First-principles data

rhenium trioxide(10-10) surface (#191), 6.2 Å film by LDA → electron work function 6.76 eV; vs experimental value: ReO3 (Pm-3m): work function = 6.75 eV (polycrystalline thin film)
AgTeF6(110) surface (#225), 9.1 Å film by r²SCAN (remark: doubtful) → electron work function 6.42 eV
ordered CdS0.75Te0.25 (#8) by r²SCAN → CBM effective mass 0.13 m_0
Co4PtNi3(11-20) surface (#160), 5.1 Å film by PBEsol → electron work function 4.67 eV